Computed values

Crystal, Symmetry, Theory, Result
HfAgYS₄, No. 74, r²SCAN, E_f -1.68 eV atom⁻¹
VSbSe₄O₁₂, No. 14, r²SCAN, E_f -1.19 eV atom⁻¹
Tl3Ca2NpSe6, C2/m, r²SCAN+rVV10, separation of the two highest valence bands in the VBM spin channel 0.69 eV
Ta2NbFe3, P4/mmm, r²SCAN, N_5d(EF) of Ta in states/(eV·Ta atom) 0.59; N_4d(EF) of Nb in states/(eV·Nb atom) 0.79; N_3d(EF) of Fe in states/(eV·Fe atom) 0.49
PtV₂, No. 69, r²SCAN, hydrostatic bulk modulus 146 GPa
Pb2VF8, C2/m, r²SCAN+U, E_f -2.81 eV atom⁻¹
Ru₂ScSr₆O₁₂, No. 12, r²SCAN, density of electronic states at εF 0.25 per eV per atom
SnPdHo, No. 189, r²SCAN, hyperbolic window width 0.00 eV; avg. Im ε_inter for λ from 800 to 2500 nm 23
Ag3Mo3O9(AsO4), P-1, r²SCAN, silver 4d occupation number per atom 9.9; DOS-weighted average of E − E_VBM over occupied Ag 4d states -1.39 eV; molybdenum 4d occupation number per atom 3.4; DOS-weighted average of E − E_VBM over occupied Mo 4d states -5.18 eV; arsenic 4s occupation number per atom 0.5; DOS-weighted average of E − E_VBM over occupied As 4s states -9.60 eV
GaCu₂SmSr₂O₇, No. 46, r²SCAN+U, net magnetic moment excluding 4f moments 0.00 μB per formula unit
Ga₄Au₄Ca, No. 137, r²SCAN, minimum Au–Ga interatomic distance 2.59 Å; minimum Ca–Au interatomic distance 3.21 Å
La2CoSi, P21/m, r²SCAN, silicon 3p occupation number per atom 3.0; band center ε_3p − EF of occupied Si states -2.32 eV